Computed values

PdNiZnAg (Cm)
functional: SevenNet-l3i5 (machine-learned potential)
B0: 129 GPa

Sn5C3 (tin carbide) (P-43m, cubic)
functional: LDA
B0: 98 GPa

Mn6CdGaC2 (manganese cadmium gallium carbide) (P4/mmm, tetragonal)
functional: SevenNet-0 (machine-learned potential)
B0: 125 GPa

YScAl2N4 (yttrium scandium aluminum nitride) (P2/m, monoclinic)
functional: LDA
B0: 226 GPa